amorphous oxide with a metal composition of In:Ga:Zn = 3:1:2, O atom (bonded to 1 In, 1 Ga and 1 Zn; 2.00 Å from the defect) at interstitial H (charge -1; as a hydroxyl; nearest metals Zn at 2.5 Å, Ga at 2.9 Å, In at 2.9 Å, Ga at 2.9 Å and In at 3.0 Å) | DFT (r2SCAN) (remark: not checked against measurements; a learned potential made the glass; it may ionize in a larger cell; metals trap two of the electrons, and in HSE06 such forms are almost never as stable as charge +1; without the cell's charged background, about 0.2 eV higher per unit of positive charge; with the core hole its sign may differ) | initial-state O 1s core-level binding energy shift relative to the O average in the defect-free film -0.09 eV | initial-state ΔBE(O 1s) vs. the same atom without the defect 0.34 eV
CH<sub>3</sub>C(CH)O on Al/Co-terminated CoAl(110) | rev-vdW-DF2 | q<sub>ads</sub> (Bader) -1.27 e | ΔΦ<sub>ads</sub> at an area of 0.91 nm² per adsorbate -0.31 eV | highest harmonic vibrational frequency of the adsorbate 3040 cm-1
gas-phase reaction AlH2(CH3) → AlH(CH2) + H2 | PBE0-D3(BJ) | absolute value of the TS imaginary frequency 861 cm-1 | r(C···H) of the scissile bond in the transition structure 1.763 Å | r(Al···H) of the scissile bond in the transition structure 1.786 Å | d<sub>TS</sub>(H–H) of the forming bond 0.933 Å
Mo [Im-3m, cubic], H bound to a monovacancy, H adjacent to 5 Mo, relative to the vacancy-free host and H<sub>2</sub> gas | DFT (r2SCAN) (remark: not checked against measurements) | heat of solution without zero-point correction 2.66 eV | ZPE-corrected solution energy 2.65 eV
WSi<sub>2</sub> [I4/mmm, tetragonal], freestanding nanowire (growth direction [110], diameter 0.82 nm), longitudinal transport at 300 K, one 18-atom W<sub>6</sub>Si<sub>12</sub> unit per period | PBEsol on rescaled r²SCAN geometries (remark: not checked against measurements; partly reconstructed from the ideal cut) | ballistic conductance G<sub>b</sub> with E<sub>F</sub> shifted by -0.2 eV 4.00 G₀ | ballistic conductance G<sub>b</sub> with E<sub>F</sub> shifted by -0.1 eV 4.09 G₀ | ballistic conductance G<sub>b</sub> with E<sub>F</sub> shifted by +0.1 eV 4.22 G₀ | ballistic conductance G<sub>b</sub> with E<sub>F</sub> shifted by +0.2 eV 4.71 G₀
a-InGaZnO<sub>4</sub> (low density, 5.24 g/cc), In atom (bonded to 4 O; to 5 O without the defect; 3.88 Å from the defect) at an O vacancy (charge +2; the missing O was bonded to 1 In and 2 Ga; nearest metals Ga at 1.9 Å, Ga at 2.0 Å, In at 2.6 Å, In at 3.0 Å and Zn at 3.5 Å) | HSE06 on r²SCAN geometries (remark: such values missed their lab check, which had only other elements; a learned potential made the glass) | quadrupole coupling constant C_Q of ¹¹⁵In -402 MHz
amorphous SiO2 with 4.1 OH per nm², trimethylindium adsorbed, 1.45 nm² cell | r²SCAN+rVV10 (remark: not checked against measurements; one patch of a glass that a learned potential made; the slab has a lower form) | molecular ΔE<sub>ads</sub> (negative for binding) -0.85 eV
amorphous oxide with a metal composition of In:Ga:Zn = 2:2:1, O atom (bonded to 2 In and 1 Ga; 1.78 Å from the defect) at interstitial H (charge -1; as a hydroxyl; nearest metals In at 2.6 Å, In at 2.8 Å, In at 2.9 Å, Ga at 3.0 Å and In at 3.1 Å) | HSE06 on r²SCAN geometries (remark: such values missed their lab check; a learned potential made the glass; the structure isn't a minimum in HSE06; metals trap two of the electrons, and in HSE06 such forms are almost never as stable as charge +1; includes a lasting rearrangement of the glass) | C_Q (e²qQ/h) of ¹⁷O -4.17 MHz
CO<sub>2</sub> on AlN(0001) with the top Al atoms 75% NH<sub>2</sub>- and 25% NH<sub>3</sub>-covered, associative (non-dissociative) adsorption at 1.00 nm⁻² | ωB97M-V//r²SCAN+rVV10 (remark: not checked against measurements; the slab has an unscreened polarization field; at best metastable, as a reacted form is lower in r2SCAN+rVV10) | adsorption energy (negative if bound) -0.24 eV
amorphous Al<sub>2</sub>O<sub>3</sub> surface at a coverage of 7.2 OH per nm², O atom (in CH3O3S; bonded to S; accepting an H bond from O; one of 2 alike) of reacted MeSO3H (split into CH3O3S (on Al) and H (on O)), adsorbate coverage of 0.90 per nm² | r²SCAN on r²SCAN+rVV10 geometries (remark: one small patch, and a learned potential made the glass; the surface is metastable, as it has a lower form; other products may be lower) | Bader charge on O in the ground state -1.35 e | final-state Bader charge of O, including the core-hole charge -0.75 e | adsorbate Bader electron gain in the core-hole state (overstates charge transfer) 0.10 | peak-to-peak variation of the initial-state oxygen 1s shift among like atoms 0.19 eV
Fe2P-type Pt<sub>2</sub>Ge [P-62m, hexagonal], r²SCAN geometry | r²SCAN + Boltzmann transport with a constant mean free path (remark: not checked against measurements) | orbital contribution to the transverse MR ratio (3-axis avg., B·λ = 100 T·nm) 1.6 % | orbital contribution to the transverse MR ratio (3-axis avg., B·λ = 1000 T·nm) 52 % | longitudinal orbital MR (three-axis average, field × mean free path = 100 T nm) 0.48 % | longitudinal orbital MR (three-axis average, field × mean free path = 1000 T nm) 12 %
antipolar Pbca phase of HfO<sub>2</sub> with 6.25% Si substitution on the cation sublattice, Hf<sub>30</sub>Si<sub>2</sub>O<sub>64</sub> SQS supercell, one configuration, matched to the polar phase's (001) plane at +1% biaxial strain, own lowest-energy orientation | DFT (r2SCAN) (remark: not checked against measurements) | shortest lattice parameter of the pseudocubic cell 4.942 Å | median of the three pseudocubic lattice parameters 5.047 Å | longest cell edge in the pseudocubic setting 5.351 Å
amorphous Si3N4 with 4.3 NH2 and 4.3 NH per nm², reaction [C5H7O2]* + HfCpCl3 → Cl* + [C5H7O2]Hf(C5H5)Cl2 (HfCpCl3 = trichloro(cyclopentadienyl)hafnium) at a full inhibitor layer of acetylacetone (enol) (bound by Hacac + NH2* → C5H7O2* + NH3; 3.4 per nm²), less one molecule per cell,, 1.16 nm² cell, gas at 10 Pa | transition-state theory on rev-vdW-DF2//r²SCAN+rVV10 (remark: not checked against measurements; its edge-sharing tetrahedra may be unusually reactive; one patch of a glass that a learned potential made; the slab has a lower form; with estimated vibrations) | log10(r<sub>net</sub> / s⁻¹) per site at 150 °C, competing reactions neglected -20.9 | log10(r<sub>net</sub> / s⁻¹) per site at 250 °C, competing reactions neglected -17.6 | log10(r<sub>net</sub> / s⁻¹) per site at 350 °C, competing reactions neglected -15.4
CH<sub>3</sub>CH<sub>2</sub>CH<sub>2</sub>CH<sub>3</sub>(ads) → CH<sub>3</sub>CH<sub>2</sub>CH<sub>2</sub>CH<sub>2</sub>(ads) + H(ads) on Al-terminated Al<sub>3</sub>Ti(110) | harmonic transition-state theory on r²SCAN+rVV10//rev-vdW-DF2 (remark: the same calculation in rev-vdW-DF2 missed its lab check on barriers) | log10 k<sub>f</sub>(200 °C) in s⁻¹ -4.3 | log10 k<sub>f</sub>(300 °C) in s⁻¹ -1.4 | log10 k<sub>f</sub>(400 °C) in s⁻¹ 0.6 | log10 of the reverse rate constant in s⁻¹ at 300 °C, per site at unit coverages 3.7 | log10 of the fraction of gas-phase collisions with the surface that lead to reaction at 300 °C -14.2
amorphous Ga-Zn oxide (Ga:Zn = 1:2), Zn atom (neighbours O at 1.95, 2.01, 2.06, 2.09 and 2.30 Å; nearest metal Zn at 2.81 Å; 7.2 Å from the defect) at an O vacancy holding one H (charge 0; as H on metal; the missing O was bonded to 4 Zn; nearest metals Zn at 1.7 Å, Zn at 2.0 Å, Zn at 2.3 Å, Zn at 2.7 Å and Zn at 3.2 Å) | HSE06 on r²SCAN geometries (remark: not checked against measurements; a learned potential made the glass; it may ionize in a larger cell; the isotropic part lacks core polarization; this form is never the stable one in HSE06) | ⁶⁷Zn isotropic hf coupling 13.3 MHz | smallest-magnitude ⁶⁷Zn A-tensor principal component 12.7 MHz | intermediate-magnitude principal value of the ⁶⁷Zn hyperfine tensor 12.8 MHz | largest-magnitude principal value of the ⁶⁷Zn hyperfine tensor 14.3 MHz
wurtzite ZnO, vacancy on the O sublattice adjacent to a H interstitial defect, spin-polarized, total moment 1 μB at charge state +2 and 0 μB at charge state +1, not the lowest-energy structure but a metastable one at charge state +1 | DFT (r2SCAN) (remark: one charge is never the lowest (negative U); the pair isn't bound at some charges; one charge would lose its carrier to a band; such energies were too low in their lab check) | E<sub>em</sub>^vert (e⁻ capture, initial q = +2) 0.33 eV | vertical excitation energy from the VBM to the defect level, initial charge state +2 0.92 eV
bixbyite In<sub>2</sub>O<sub>3</sub> [Ia-3, cubic], substitutional As impurity at the O site, BTE-RTA, T = 300 K, off-centre As with q = +1, n<sub>def</sub> = 1 × 10^20 cm^-3, phonon–electron scattering omitted | PBEsol (partly with r²SCAN force constants) + T-matrix and Boltzmann transport (remark: the same calculation in r2SCAN missed its lab check on dopants that give free carriers; the defect's scattering is probably a little low) | frequency below which phonons contribute 50% of κ<sub>L</sub> 1.2 THz | phonon mean free path Λ corresponding to a normalized cumulative thermal conductivity of 50% 180 nm
rock salt-type AlN:Dy (8.33% of cations), cell and ions relaxed to zero stress, single Al<sub>44</sub>Dy<sub>4</sub>N<sub>48</sub> SQS cell | HSE06 on r²SCAN+rVV10 geometries (remark: this method missed its lab check; 4f levels left out) | calculated band-gap energy (counting any defect levels) 4.00 eV
SrAu<sub>5</sub> [P6/mmm, hexagonal], Fuchs–Sondheimer p = 0, no grain-boundary scattering, averaged over orientations | RPBE + a Boltzmann size-effect model (remark: not checked against measurements; its bulk resistivity comes from a calculation that missed its lab check) | square-wire resistivity at 295 K and 5 nm linewidth 46.6 μΩ-cm | square-wire resistivity at 295 K and 10 nm linewidth 32.0 μΩ-cm | square-wire resistivity at 295 K and 20 nm linewidth 24.8 μΩ-cm | square-wire resistivity at 295 K and 50 nm linewidth 20.6 μΩ-cm
Ge(110) slab with H atoms on the remaining surface sites, band of the antisymmetric Ge-H stretch of GeH3 bonded to Ge (2 modes per cell) at the reacting site before the step GeH3* → GeH* + H2(g) (at two bonded surface atoms (Ge-GeH3 and Ge-H)), cell area 1.4 nm² | rev-vdW-DF2 | mean internuclear distance r of the bonds taking part in the stretch 1.541 Å
gas-phase reaction CrF3 → CrF2 + F | a collision-limit estimate on PBE0-D3(BJ) (remark: not checked against measurements) | log10 k<sub>∞</sub> (s⁻¹), upper bound, 200 °C -31.7 | log10 k<sub>∞</sub> (s⁻¹), upper bound, 300 °C -23.2 | log10 k<sub>∞</sub> (s⁻¹), upper bound, 400 °C -17.2
aqueous cleavage of the B-N bond of B(OH)2-NHBH2 (a cluster model of boron nitride) by acid hydrolysis with H3O⁺, explicit solvation by 3 further H2O, 1 mol dm⁻³ etchant, by an associative mechanism | r²SCAN-D4/SMD//B3LYP-D4 (remark: this method missed its lab check; probably too high, as the hydronium must stay beside the bond) | Gibbs free energy of the reactant complex relative to the separated reactants at 25 °C 28.2 kJ mol⁻¹ | G(TS1) − G(separated reactants) for B–O formation at 25 °C 63.9 kJ mol⁻¹ | G<sub>rel</sub> of the 1st intermediate (adduct, T = 25 °C, referenced to separated reactants) 62.3 kJ mol⁻¹ | relative free energy of the second transition structure (H transfer) at 25 °C, with the sum of the isolated reactants set to zero 94.5 kJ mol⁻¹ | relative free energy at 25 °C of the adduct formed as the second intermediate, with the sum of the isolated reactants set to zero 67.3 kJ mol⁻¹ | product-complex free energy at 25 °C, referenced to the free reactants 0.7 kJ mol⁻¹
ScSi [Cmcm], (130) surface, outer planes as cut: Si/Si/Sc/Sc at depths of 0.0/1.3/1.7/2.1 Å, axes: 4.0 × 9.9 × 3.7 Å | optB88-vdW//rev-vdW-DF2 (remark: not checked against measurements) | E<sub>vac</sub> − E<sub>F</sub> 5.28 eV
a 4-atom Ru cluster on monolayer 1T-SnS2, lowest form found, unreacted with the surface | HSE06+D3(BJ)//r²SCAN+rVV10 (remark: the same calculation in r2SCAN+rVV10 missed its lab check; a much lower form may have been missed; rests on an intact structure that is metastable against reacting with the surface; the program warned about an electronic state; the flat form isn't level) | energy cost of dividing into two surface-bound clusters with 2 and 2 atoms 5.46 eV
Σ19 (116)[1-10] STGB in fcc Ir | DFT (r2SCAN) (remark: not checked against measurements; the cut leaves faces that lie above the crystal's plain ones; may depend on the cell's size) | work of separation 5.03 J m-2
the reaction chain-C6* → CCCC* + C2* on Al/Ni-terminated NiAl(110), chain-C6: a chain of bare carbon atoms | rev-vdW-DF2 (remark: this method missed its lab check) | intrinsic activation energy of the surface step, from the adsorbed reactant 1.16 eV
pristine C54 TiSi<sub>2</sub>(001), surface Ti atom (bonded to 7 Si, and to F of the adsorbate; 0.1 Å above the adsorbate-free surface's top heavy atom; one of 3 alike) beside reacted WF6 (split into F4W (on Si and Ti), F (on Si and Ti) and F (on Ti)), adsorbate coverage of 0.64 per nm² | r²SCAN+rVV10 (remark: the thin slab distorts; the surface is metastable, as it has a lower form; other products may be lower) | minimum bond distance r<sub>min</sub>(Ti–Si) 2.64 Å | distance from Ti to its farthest bonded Si neighbor 2.85 Å | Ti–F(ads) bond length 1.79 Å
EtNH2 adsorbed on hydroxylated monoclinic HfO2(-111), with 2.3 terminal OH and 2.3 bridging OH per nm², associative (non-dissociative) adsorption at 0.76 nm⁻² | r²SCAN+rVV10 | deformation energy of the substrate 0.23 eV | ΔE<sub>def</sub> of the adsorbate 0.02 eV | E<sub>int</sub> between the deformed adsorbate and surface -1.88 eV | non-local van der Waals contribution to the adsorption energy -0.28 eV
amorphous oxide with a metal composition of In:Ga:Zn = 1:3:2, Zn atom (bonded to 4 O; 2.50 Å from the defect) at interstitial H (charge +1; as a hydroxyl; nearest metals Zn at 2.4 Å, Zn at 2.5 Å, In at 2.6 Å, Zn at 2.7 Å and Zn at 3.0 Å) | DFT (r2SCAN) (remark: not checked against measurements; a learned potential made the glass; without the cell's charged background, about 0.2 eV higher per unit of positive charge; with the core hole its sign may differ) | initial-state Zn 1s core-level binding energy shift relative to the Zn average in the defect-free film -0.07 eV | initial-state ΔBE(Zn 1s) vs. the same atom without the defect 0.12 eV
beta-Ga2O3 [C2/m], Fe on Ga's site, charge 0, spin 5/2, on the Ga site with 6 O at a mean 2.00 Å, about Cs symmetry, nucleus: O with 3 Ga at 1.86 to 2.07 Å and 1 Fe at 2.05 Å, 2.05 Å from the atom with the most spin | hybrid DFT (HSE06) | ¹⁷O principal hyperfine coupling constant (smallest in magnitude) -6.95 MHz | intermediate-magnitude principal value of the ¹⁷O hyperfine tensor -7.13 MHz | principal component of A(¹⁷O) with the largest absolute value -15.8 MHz | core correction A<sub>1c</sub> to the ¹⁷O Fermi-contact hyperfine coupling 2.28 MHz
the gas-phase reaction [Mg(NCO)2]2 → 2 Mg(NCO)2 | PBE0-D3(BJ) (remark: not checked against measurements) | dissociation enthalpy at 298 K 206.2 kJ mol⁻¹ | ΔS of reaction at T = 298 K and p = 1 bar 154 J/(mol K)
the reaction SiH2Br2* → SiH2Br* + Br* on Si-terminated NbSi2(10-12) | rev-vdW-DF2 (remark: it probably has a faster way to split) | r(Br···Si) of the scissile bond in the transition structure 2.72 Å | magnitude of the TS imaginary frequency with the slab atoms held fixed 90 cm-1 | transition-state net Bader charge of the adsorbate -0.83 e | zero-point energy correction to the forward activation energy -0.01 eV